Simulation summary

h-BN (space group P63/mmc), C on B's site, at the measured lattice, charge -1, atom: B with 3 N at 1.43 to 1.46 Å, 2.5 Å from the defect
functional: r2SCAN ΔSCF
remark: such values missed their lab check, which had only other elements
ΔE$_{B}$(B 1s) relative to the perfect crystal: -1.78 eV
initial-state contribution to the B 1s core-level shift relative to the perfect crystal: -1.12 eV
final-state term of the B 1s CLS (referenced to the defect-free bulk): -0.66 eV

RuF5 adsorbed on Ru(0001) precovered with 5.9 CH3 per nm², 1.02 nm² cell
functional: RPBE//rev-vdW-DF2
remark: the same calculation in rev-vdW-DF2 missed its lab check on clean surfaces
adsorption energy E$_{ads}$ (negative = bound): -2.30 eV
adsorption energy difference from the bare surface (positive if weaker): 0.52 eV

atomic H adsorbed on Mo(110) precovered with 1.1 PhMe per nm², 1.75 nm² cell
functional: rev-vdW-DF2
remark: this method missed its lab check on clean surfaces; the clean surface's cell may differ in width
adsorption energy difference from the bare surface (positive if weaker): -0.02 eV

the aqueous oxidation of the Si-Si bond of Si(OH)3-Si(OH)3 (a cluster model of silicon) by HO2⁻, 3 further explicit waters, etchant at 1 mol/L, an alternative to the lowest path found, multistep oxidation
functional: r2SCAN-D4/SMD//B3LYP-D4
remark: this method missed its lab check
Gibbs energy of activation at 25 °C taken as the largest increase from the reactants or any preceding minimum: 25.3 kJ mol⁻¹

In vacancy near the interface of pseudomorphic In$_{0.5}$Ga$_{0.5}$As on InP(001), 8.1 Å into the In0.5Ga0.5As from interface 1, at a site bonded to 4 As
functional: r2SCAN meta-GGA
remark: one site in one model; a metastable level in HSE06; the same calculation in HSE06 missed its lab check
ε(-1/-2) − E$_{VBM}$, In$_{0.5}$Ga$_{0.5}$As: 0.19 eV

a single Pb adatom on bare RuAl(110)
functional: r2SCAN+rVV10
remark: this method missed its lab check on barriers; the program warned about an electronic state; the slab's magnetism may be an artefact
adatom migration barrier for hopping in the most favorable direction: 0.551 eV
activation energy for surface diffusion by hopping, second-lowest-barrier direction: 0.577 eV

amorphous In-Ga-Zn oxide (In:Ga:Zn = 4:2:3), In atom (bonded to 6 O; 3.69 Å from the defect) at an O vacancy with one H 3.7 Å away (charge -1; as H on metal; the missing O was bonded to 1 In, 1 Ga and 2 Zn; the metals nearest to the vacant site are Zn at 1.6 Å, In at 2.0 Å, In at 2.2 Å, Zn at 2.3 Å and Ga at 3.0 Å)
functional: r2SCAN meta-GGA
remark: such values missed their lab check, which had only other elements; a learned potential made the glass; it may ionize in a larger cell; metals trap two of the electrons, and in HSE06 such forms are almost never as stable as charge +1; the sign means little, as η is near 1
¹¹⁵In nuclear quadrupole coupling constant (C_Q): 103 MHz
electric field gradient asymmetry parameter: 0.94

an O vacancy near the interface of orthorhombic HfO2(100) on amorphous Al2O3, 5.8 Å into the orthorhombic HfO2 from interface 2, at a site bonded to 3 Hf
functional: HSE06 hybrid DFT
remark: one site in one model
integrated spin density in charge state +2: 0.00 μ_B
d(Hf–Hf), shortest across the vacancy in the +2 charge state: 3.81 Å